aqueous [Ga(C3H4N2)(H2O)5]³⁺, octahedral, singlet, ligand bound by 1 ring N, protonated at ring N; ligand, in any protonation state: pyrazole / ωB97M-V/SMD//B3LYP-D4 with 12 explicit outer waters / net IAO charge on the outer-sphere waters: 0.93 e
Re_Mo defect in freestanding single-layer 2H-MoS$_2$ at +2% biaxial strain / r2SCAN+rVV10 (remark: depends on the cell's size; not checked against measurements) / neutral defect formation energy referenced to hcp Re and bcc Mo: 1.79 eV
clean TiN(100) surface, C atom (bonded to H and 2 N) of intact adsorbed imidazole, θ = 0.86 nm⁻² / PBEsol ΔSCF on r2SCAN+rVV10 geometries (remark: its lab check passed, but had no case like this; the hole is probably overscreened in this small cell) / C 1s binding energy (referenced to the Fermi level, calibrated to one measured line): 286.71 eV
monoclinic hafnium(IV) oxide [#14], Co$_{\mathrm{i}}$ center, spin-polarized, total moment 0 μB at charge state -1 and 1 μB at charge state -2 / HSE (remark: one charge is never the lowest (negative U)) / E(-1/-2) - E$_{VBM}$: 5.62 eV / E$_{CBM}$ - E(-1/-2): 0.10 eV
dimerized Si(100) (2×1) fully covered by OH/H pairs, one per dimer, with the OH groups in line along one side of the row, C atom (in C9H24HfN3; bonded to 3 H and C; one of 3 alike) of the adsorbed product of the step O-H* + Hf(NEtMe)4 → O-Hf(NEtMe)3* + HNEtMe, θ = 0.85 nm⁻² / r2SCAN on r2SCAN+rVV10 geometries (remark: the product may have lower forms) / Bader atomic charge q(C) in the electronic ground state: 0.01 e / Bader atomic charge q(C) in the core-hole final state, hole charge counted: -1.10 e / Bader electrons gained by the adsorbate upon core-hole creation (overestimates the charge transfer): 0.09 / spread of the C 1s initial-state shifts across like atoms (highest minus lowest): 0.26 eV
wurtzite GaN [P63mc], In migration by the vacancy mechanism, path: the lowest for long-range travel within one plane, on Ga's site, paired with a vacancy of Ga, charge -3 / HSE (remark: a rival form or path lies close; not checked against measurements) / lowest principal value of the elastic dipole difference, saddle point minus orientation-averaged ground state (positive = expansive): -12.2 eV / intermediate principal component of the activation elastic dipole, saddle point minus orientation-averaged ground state (positive if it expands the crystal): -3.8 eV / highest principal value of the activation elastic dipole tensor (saddle point minus orientation-averaged ground state, positive for expansion): 5.2 eV
oxygen vacancy (V_O) in amorphous indium gallium oxide with In:Ga = 1:5, number of atoms: 180, sample index: 6 / HISS + transition-state theory with r2SCAN prefactors (remark: a learned potential made the glass; not checked against measurements; corrected for the glass's own relaxation) / log10 of the defect diffusivity in cm²/s, charge +2, 100 °C: -27.1 / log10 of the defect diffusivity in cm²/s, charge +2, 200 °C: -21.6 / log10 of the defect diffusivity in cm²/s, charge +2, 300 °C: -18.0 / log10 of the defect diffusivity in cm²/s, charge +2, 400 °C: -15.5
Ti atom occupying the B lattice site of a freestanding h-BN single layer / HSE (remark: such sites, shapes and spins missed their lab check) / overall spin moment when the charge is +1: 0.0 μ_B / nearest-neighbour Ti–N distance in charge state +1: 1.81 Å / Bader charge of the Ti atom in charge state +1: 2.02 e / overall spin moment when the charge is 0: 1 μ_B / nearest-neighbour Ti–N distance in charge state 0: 1.86 Å / Bader charge of the Ti atom in charge state 0: 1.67 e
clean NiAl(110) versus amorphous SiO$_2$ with a surface OH density of 4.1 per nm², initial uptake of HfCl4 after the inhibitor aniline (100 Pa; a layer with a one-molecule gap in each cell wherever it stays), precursor supplied at 10 Pa / transition-state theory on optB88-vdW//r2SCAN+rVV10 (no better than guessing on published processes) (remark: r2SCAN+rVV10 missed its lab check on sticking probabilities; first steps on ideal surfaces, not a film's selectivity; one patch of a glass that a learned potential made; the limits are for a further step that takes 1 s or no time; the slab has a lower form; this approach missed its lab check on selectivity; uptake on NiAl(110) is rough) / lower bound on log₁₀(r_NiAl(110)/r_SiO$_2$) at 150 °C: -10.8 / lower bound on log₁₀(r_NiAl(110)/r_SiO$_2$) at 250 °C: -7.6 / lower bound on log₁₀(r_NiAl(110)/r_SiO$_2$) at 350 °C: -8.9 / upper bound of the log10 uptake-rate ratio of NiAl(110) to SiO$_2$ at 150 °C: -1.1 / upper bound of the log10 uptake-rate ratio of NiAl(110) to SiO$_2$ at 250 °C: 0.0 / upper bound of the log10 uptake-rate ratio of NiAl(110) to SiO$_2$ at 350 °C: 0.1
amorphous GaZnO_x (Ga/Zn = 1/2), Ga atom (bonded to 4 O; 3.87 Å from the defect) at an O vacancy (charge +2; the missing O was bonded to 2 Ga and 2 Zn; nearest metals Ga at 2.1 Å, Zn at 2.4 Å, Zn at 2.8 Å, Ga at 3.0 Å and Zn at 3.4 Å) / LAK on r2SCAN geometries (remark: such values missed their lab check; a learned potential made the glass; includes a lasting rearrangement of the glass) / ⁷¹Ga quadrupolar coupling constant C_Q: -16.4 MHz
dissociative electron capture by gaseous YOBr to give YBr⁻ and atomic oxygen / PBE0-D3(BJ)//ωB97X-D3(BJ) (remark: not checked against measurements) / thermochemical threshold at 0 K: 5.90 eV
amorphous InZnO_x (In/Zn = 1/2), O atom (bonded to 2 In and 1 Zn; to 3 In and 1 Zn without the defect; 3.95 Å from the defect) at interstitial H (charge -1; as a hydroxyl; nearest metals Zn at 2.5 Å, Zn at 2.5 Å, Zn at 2.7 Å, In at 2.9 Å and Zn at 3.1 Å) / r²SCAN (remark: such values missed their lab check; a learned potential made the glass; it may ionize in a larger cell; metals trap two of the electrons, and in HSE06 such forms are almost never as stable as charge +1; includes a lasting rearrangement of the glass) / ¹⁷O quadrupole coupling C_Q (eQV_zz/h): 4.02 MHz / EFG asymmetry parameter η: 0.25
VSi$_2$ (vanadium disilicide) [#180], Si$_{\mathrm{i}}$ center / r²SCAN (remark: this method missed its lab check on diffusion in compounds) / activation energy for migration within the ab plane: 0.85 eV / basal-plane diffusion activation energy Q, E$_f$ + E$_m$, stoichiometric composition at 300 °C: 5.41 eV / migration barrier along c: 0.85 eV / Q∥c (formation plus migration), stoichiometric crystal at 300 °C: 5.41 eV
α-quartz silicon(IV) oxide, (C$_{\mathrm{Si}}$–N$_{\mathrm{O}}$) defect complex, charge 0, C1 symmetry, atom: the defect's C, with 3 O and 1 N as neighbours / r²SCAN / maximum eigenvalue of the atom's 3×3 on-site Hessian block (all other atoms frozen): 42.0 eV/Å² / self-force constant along the middle principal axis with the rest of the lattice frozen: 37.3 eV/Å² / self-force constant along the softest principal axis with the rest of the lattice frozen: 31.8 eV/Å²
the reaction NH2* → NH* + H* on Rh(111) / harmonic transition-state theory on optB88-vdW//rev-vdW-DF2 (remark: the same calculation in rev-vdW-DF2 missed its lab check on barriers) / log10 k$_{fwd}$ (s⁻¹) at 200 °C: 4.4 / log10 k$_{fwd}$ (s⁻¹) at 300 °C: 6.0 / log10 k$_{fwd}$ (s⁻¹) at 400 °C: 7.1 / log10(k$_{rev}$/s⁻¹) at 300 °C, per site at unit coverages: 3.0
a-InGaZnO$_4$ at a low density of 5.53 g/cm³, O atom (neighbours Ga at 1.85 Å (which has 4 O), Zn at 2.00 Å (4 O), In at 2.06 Å (4 O); 2.88 Å from the defect) at interstitial H (charge -1; as H on metal; nearest metals Zn at 1.7 Å, In at 1.9 Å, Ga at 3.1 Å, Ga at 3.4 Å and Zn at 3.4 Å) / r²SCAN (remark: such values missed their lab check; a learned potential made the glass; usually not the lowest form at this charge) / ¹⁷O quadrupole coupling C_Q (eQV_zz/h): 4.61 MHz / EFG asymmetry parameter η: 0.44
aqueous-phase [CrO$_2$Cl$_2$(H$_2$O)$_2$], distorted octahedral, S = 0 / B3LYP-D4/C-PCM with no outer waters / d(O–H) of the most positively charged hydrogen: 0.972 Å / zero point energy E$_{ZP}$: 155.2 kJ mol⁻¹ / number of atoms coordinated to Cr: 6
RhSi [Pnma], interstitial H, most stable site, H taken from H2 gas / PBEsol on rescaled r2SCAN geometries (remark: not checked against measurements) / dissolution energy neglecting zero-point vibrations: 0.49 eV / impurity solution energy after r2SCAN zero-point correction: 0.52 eV
gas-phase oxidative addition RhCp + H2 → RhH2Cp / ωB97M-V//ωB97X-D3(BJ) (remark: this method missed its lab check on transition metals' reaction enthalpies) / enthalpy of reaction at 298 K: -105.7 kJ mol⁻¹ / molar Gibbs energy change on reaction at 100 °C and a pressure of 1 bar: -61.0 kJ mol⁻¹ / molar Gibbs energy change on reaction at 200 °C and a pressure of 1 bar: -48.6 kJ mol⁻¹ / molar Gibbs energy change on reaction at 300 °C and a pressure of 1 bar: -36.2 kJ mol⁻¹ / molar Gibbs energy change on reaction at 400 °C and a pressure of 1 bar: -23.7 kJ mol⁻¹
zinc-blende AlAs [F-43m], Ti on Al's site, charge +1, no free-carrier scattering / r2SCAN + T-matrix and Boltzmann transport (remark: this method missed its lab check on dopants that give free carriers; the defect's scattering is probably a little low) / threshold defect concentration (10% decrease in lattice thermal conductivity κ$_{lat}$, 300 K): 5.6e+18 per cm³ / threshold defect concentration (50% decrease in lattice thermal conductivity κ$_{lat}$, 300 K): 7.4e+19 per cm³
H-terminated Ge(100)-(2×1) (one H per dimer atom), band of the bend of GeH bonded to three Ge (4 modes per cell) at the reacting site before the step Ge-H* + HfCl4 → Ge-HfCl3* + HCl, computational cell 1.3 nm² in area / rev-vdW-DF2 / intensity-weighted average harmonic wavenumber: 520 cm^-1
electron-impact ion-pair formation from gas-phase InBrI giving InI⁺ and Br⁻ / CCSD(T)//ωB97X-D3(BJ) (remark: not checked against measurements) / thermochemical threshold at 0 K: 6.98 eV
gas-phase reaction InH2I → InH2 + I / a collision-limit estimate on r2SCAN-D4//PBE0-D3(BJ) (remark: not checked against measurements) / log10 of an upper bound on the high-pressure rate constant in s⁻¹ at 200 °C: -16.4 / log10 of an upper bound on the high-pressure rate constant in s⁻¹ at 300 °C: -10.8 / log10 of an upper bound on the high-pressure rate constant in s⁻¹ at 400 °C: -6.8
single Mo adatom on clean AlN(10-10), unreacted with the surface / HSE06+D3(BJ)//r2SCAN+rVV10 (remark: the same calculation in r2SCAN+rVV10 missed its lab check) / single-atom adsorption strength relative to the gas-phase atom (higher = more strongly bound): 2.35 eV